Calculated properties

Task: estimate the GGA-PBEsol result for trigonal GaAlNP in No. 156.
Answer: E_f -0.39 eV per atom